Pb3ZrNb2O9 [Pm] was studied in MACE-MPA-0 (machine-learned potential), where its min. optical phonon freq. at Γ (imag. as negative) equals 23.84 cm-1.

Within DFT-PBE, trigonal ZrWTi2N4 [P-3m1] is found to have an average DOS within approximately ±0.2 eV of the Fermi level of 0.543 states/eV per atom.

monoclinic ordered Hf0.5Zr0.5O2 [Pc] (+1.5% biaxial strain parallel to (100), zero out-of-plane strain) was studied in DFT-PBE, where its average of the two in-plane principal stresses (tension taken as positive) equals 6.546 GPa.

Within DFT (LDA), Mg2PbSnS4 [Cmmm] is found to have an E_f of -0.92 eV/atom.